DFT results

formula  space group  theory  electronic specific heat coefficient γ [mJ/(mol K²)]
MnP-type PdGe  Pnma  PBEsol with the coupling to phonons  1.61
Y3As2Se  Immm  PBEsol with the coupling to phonons  4.39
Ni6Pr12Ge  Im-3  PBEsol with the coupling to phonons  90.36
GaV6C4  Cmcm  PBEsol with the coupling to phonons  16.04
Pd4Y3  R-3  PBEsol with the coupling to phonons  8.15
Tc2Si  I4/mmm  PBEsol with the coupling to phonons  4.82
Sc3S4  Cmmm  PBEsol with the coupling to phonons  5.00
cubic copper diselenide  -  PBEsol with the coupling to phonons  7.33
Mo2PrSi2C  P4/mmm  PBEsol with the coupling to phonons  11.35
V3Ti2C5  C2/m  PBEsol with the coupling to phonons  16.24
MgZn2-type Ru2Tm  -  PBEsol with the coupling to phonons  13.62
Au2YSi2  I4/mmm  PBEsol with the coupling to phonons  4.14
ZrSc4N4  I4/m  PBEsol with the coupling to phonons  6.42
GaZnBa3  Cmcm  PBEsol with the coupling to phonons  9.83
In3Se2S2  C2/m  PBEsol with the coupling to phonons  4.28
Sn3Se4  R-3m  PBEsol with the coupling to phonons  9.81